Simulation summary

Q: What does r2SCAN meta-GGA give for triclinic Cu<sub>12</sub>Al<sub>4</sub>Ge<sub>3</sub>SiS<sub>20</sub> [No. 1]?
A: The magnetic moment is 0.00 μB per atom.

Task: estimate the HSE06+D3 result for tetragonal AgGa<sub>2</sub>P<sub>5</sub> [No. 121].
Answer: magnetic moment 0.00 μB per atom

Q: What does HSE06 hybrid DFT give for La2MgB2O7 [P-421m]?
A: The magnetic moment is 0.00 μB per atom.

Task: estimate the r2SCAN meta-GGA result for orthorhombic NiBe<sub>2</sub>Al<sub>4</sub> [No. 63].
Answer: magnetic moment 0.00 μB per atom

Task: estimate the r2SCAN+D4 result for orthorhombic AsP [No. 62].
Answer: magnetic moment 0.00 μB per atom

Task: estimate the r2SCAN meta-GGA result for Cr4Ga [R-3m].
Answer: magnetic moment 0.00 μB per atom

Task: estimate the r2SCAN meta-GGA result for monoclinic Pt<sub>7</sub>AsS<sub>13</sub> [No. 10].
Answer: magnetic moment 0.00 μB per atom

Q: What does r2SCAN meta-GGA give for orthorhombic HgS [No. 62]?
A: The magnetic moment is 0.00 μB per atom.

Task: estimate the r2SCAN+rVV10 result for hexagonal Ti<sub>6</sub>OsTe<sub>2</sub> [No. 189].
Answer: magnetic moment 0.00 μB per atom

Task: estimate the r2SCAN meta-GGA result for monoclinic Lu<sub>2</sub>Be<sub>2</sub>CoAlO<sub>8</sub> [No. 14].
Answer: magnetic moment 0.00 μB per atom

Q: What does GGA-PBEsol give for tetragonal Li<sub>4</sub>PbBi<sub>3</sub> [No. 139]?
A: The magnetic moment is 0.00 μB per atom.

Task: estimate the r2SCAN meta-GGA result for cubic Ni<sub>2</sub>B [No. 225].
Answer: magnetic moment 0.00 μB per atom